Formula; Space group; Method; Volume per atom [A^3/atom]
PS2; C2/m; r2SCAN+D3(BJ); 19
Ba2PdCuAl6; R-3m, rhombohedral; PET-OMat-S (machine-learned potential); 23
Rb2GeCl5Br; I4mm, tetragonal; DFT-r2SCAN; 29
YScNb2O8; I-4, tetragonal; MACE-MPA-0 (machine-learned potential); 12